Computed values

- H_i near the a-Al$_{2}$O$_{3}$/a-SiO$_{2}$ interface, on the a-SiO$_{2}$ side, 4.7 Å from interface 1, bonds: 1 O at charge +1, 1 Si at charge -1: HISS (remark: one site in one model; a metastable level in HSE06; includes a wider rearrangement of the stack; the H stays a proton, with its electrons on the stack's own atoms; not converged with the cell's size; the same calculation in HSE06 missed its lab check) transition level above valence band of amorphous Al2O3 (+1/0) 5.45 eV